Computed values

- C (R-3m), -0.5% uniaxial strain along [1-100]: rev-vdW-DF2 theoretical density 2.222 g/cm^3, average nearest-neighbour interatomic distance 1.418 Å, shortest C–neighbor distance in the first coordination shell 1.418 Å, longest C bond length in the first coordination shell 1.422 Å, average Poisson strain 0.045 % [experiment: unstrained C (phase not stated): density = 3.52 g/cm³ (single crystal, 298 K, listed as crystal)]
- CuPt-ordered InGaP2 (R3m), -0.75% biaxial strain in the (0001) plane: PBEsol hole eff. mass (directional harmonic avg.) 0.134 m_0